Simulation summary

SrSnGeO5 in C2/c, Bi substituting for Ge (BiGe), on 1 of 4 sublattice sites; DFT (PBEsol); substitution energy 3.85 eV
Cs2TeO2F4 in C2/m, N substituting for O (NO), on 1 of 8 sublattice sites; hybrid DFT (HSE06); substitution energy 4.87 eV
In3Ga3As2Sb4 in Pmm2, Ge substituting for Ga (site 1 of 3), 1 in 6; r²SCAN+D3(BJ) (remark: doubtful); substitution energy 1.07 eV
BaCaGeS4 in P21/m, Cl substituting for S (ClS) (site 1 of 3), on 1 of 16 sublattice sites; PET-OMat-S (machine-learned potential); substitution energy -0.33 eV
Ti5Te4 in I4/m, S substituting for Te (STe), on 1 of 12 sublattice sites; hybrid DFT (HSE06) (remark: doubtful: it includes the strain energy of another functional's geometry); substitution energy -1.09 eV
orthorhombic LaInO3, Rh substituting for In (RhIn), on 1 of 8 sublattice sites; DFT (r2SCAN); substitution energy 2.23 eV
Zn2SnGeO6 in R3, Al substituting for Zn (AlZn) (site 2 of 2), on 1 of 8 sublattice sites; DFT (PBEsol); substitution energy -2.90 eV
Nb5Si3 in Fmmm, Mn substituting for Si (MnSi) (site 2 of 3), on 1 of 12 sublattice sites; hybrid DFT (HSE06); substitution energy 3.11 eV